Simulation summary

Ti2AlN in #194, germanium interstitial; PBEsol on r²SCAN geometries (remark: not checked against measurements); Ge defect formation energy (reference: elemental bulk Ge): 1.71 eV